optB88-vdW//rev-vdW-DF2 run on adsorbate reaction HI* + O* ⟶ OH* + I* on the (111) surface of copper (remark: the same calculation in rev-vdW-DF2 missed its lab check; probably too high; no saddle, as the path falls straight to the products; the top lies below the separated reactants or products) finished: barrier along the proposed path, relative to the separately adsorbed reactants = -0.16 eV
r2SCAN+rVV10//rev-vdW-DF2 run on H2O* + I* → HI* + OH* on the Si-terminated IrSi(011) surface (b < a < c) (remark: the same calculation in rev-vdW-DF2 missed its lab check; a lower minimum lies just before the saddle; probably too high; no saddle, and the path may rise further; the top lies below the separated reactants or products) finished: barrier along the proposed path, relative to the separately adsorbed reactants = 0.58 eV
rev-vdW-DF2 run on step in which adsorbed MoI2 and adsorbed H react to give adsorbed MoI and adsorbed HI on Mo(111) (remark: this method missed its lab check; a much lower path may exist; no saddle was found on the path) finished: barrier along the proposed path, relative to the separately adsorbed reactants = 3.02 eV
RPBE//rev-vdW-DF2 run on surface step ScI3* + H* → ScI2* + HI* on the Al/Sc-terminated (111) face of Al3Sc (remark: no saddle, and the path may rise further; the top lies below the separated reactants or products) finished: barrier along the proposed path, relative to the separately adsorbed reactants = 2.18 eV
optB88-vdW//rev-vdW-DF2 run on reaction Ru(cymene)* + O* → Ru(cyclo[C(CH(CH3)2)CHCHC(CH2)CHCH])* + OH* on Ru(0001), cymene: p-cymene (remark: the same calculation in rev-vdW-DF2 missed its lab check; no saddle, and the path may rise further) finished: barrier along the proposed path, relative to the separately adsorbed reactants = 1.49 eV